Simulation summary

formula  space group  system  method  remark  result
diamond cubic silicon  Fd-3m, cubic  complex of Pt on a lattice site and an interstitial O atom, charge 0, Cs symmetry, local vibrational mode: the highest of 2, an asymmetric Si-O-Si stretch  DFT (r2SCAN)  -  isotope shift of the harmonic wavenumber (¹⁸O in place of ¹⁶O at the defect's O) -51.1 cm-1
monoclinic HfO2  P21/c  S on O's site next to Si on Hf's site, charge 0, at a 4-fold site of O, C1 symmetry, local vibrational mode: the only one, mainly a stretch of O-Si  DFT (r2SCAN)  its lab check passed, but had no case like this; may lie within the host's longitudinal optical band  isotope shift of the harmonic wavenumber (³⁰Si in place of ²⁸Si at the defect's Si) -5.9 cm-1